First-principles data

compound & symmetry & case & functional & remark & ΔE_f [eV] \\
\hline
orthorhombic Co4Pt2TaTi & No. 25 & neutral Co vacancy defect (Vac_Co) (site 1 of 4), vs. pure elements, 32 atoms/cell & r2SCAN+rVV10 & doubtful & 1.82 \\